| crystal | space group | case | method | remark | result |
|---|---|---|---|---|---|
| orthorhombic MnCoF4 | #65 | uniaxially strained by +1.6% along [100] | PBE | doubtful: it includes the strain energy of another functional's geometry | E(ε) − E(0) -1.099 meV per atom |
| CdPbSSe | R3m | on the lattice of MgPbSSe | PBEsol | - | mean nearest-neighbour (NN) spacing 2.774 Å; average distance from the Cd site to its 6 nearest neighbors 2.743 Å |
| Zr4HfO10 | R-3m | +2% biaxial strain in the (0001) plane | AM05 | - | calculated Eg (direct) 3.724 eV |
| tetragonal H2Se | #102 | - | LDA | - | hole effective mass mh* harmonically averaged over directions 0.556 m_e |